compound  symmetry  case  method  remark  result
InAl8(001) slab  I4/mmm  8.0 Å thin film  DFT-LDA  doubtful: it includes the strain energy of another functional's geometry  E_surf 0.97 J m-2
ZnSnSCl2  Cmcm  -  MS-B86bl  doubtful: it includes the strain energy of another functional's geometry  E_f -0.68 eV/atom
Nb3Cr  Fm-3m  neutral Nb_{Cr}, 32-atom supercell  GGA-PBEsol  -  electronic density of states near the Fermi level (within about 0.4 eV) 1.245 states/eV per atom
LuF3 (lutetium fluoride)  Pm-3m  -  HSE  -  unit cell dimension a 4.283 Å